{"formula": "4H-SiC", "case": "(N_C + Nᵢ) complex, at a cubic (k) C lattice site, total spin moment 0 μB in the +2 charge state and 1 μB in the +1 charge state", "xc": "HSE06", "remark": "the pair isn't bound at some charges; such barriers missed their lab check, and real ones can be far lower", "Marcus barrier height for electron trapping at the defect with charge +2 [eV]": 2.45, "classical hole-capture energy barrier from the crossing of the configuration-coordinate curves, initial charge +1 [eV]": 0.00, "Marcus barrier for hole capture in charge state +1 [eV]": 0.00}
{"formula": "beta-Ga₂O₃", "sg": "#12", "case": "point defect S_O, O site surrounded by 3 Ga atoms averaging 1.91 Å away, m_tot(q = +2) = 0 μB, m_tot(q = +1) = 1 μB", "xc": "DD-r²SCAN", "remark": "a lower electronic state was found; one charge is never the lowest (negative U); one vibration describes it poorly; the host also self-traps holes; from an extrapolated curve; such barriers missed their lab check, and real ones can be far lower", "Marcus barrier for hole capture in charge state +1 [eV]": 0.01}